Simulation summary

We ran rev-vdW-DF2 on Co(iPr-amd)2 adsorbed on Si-terminated CoSi2(111) precovered with 6.1 Co per nm² (1.49 nm² cell, iPr-amd: N,N'-diisopropylacetamidinate) (remark: the program warned about an electronic state) and found that its shortest bond from adsorbate Co to surface Si is 2.24 Å, its shortest bond from adsorbate Co to surface Co is 2.38 Å, its shortest bond from adsorbate N to surface Co is 1.94 Å, its shortest bond from adsorbate N to surface Si is 1.94 Å, its longest C-C bond length within the adsorbate is 1.54 Å and its longest C-N bond length within the adsorbate is 1.51 Å.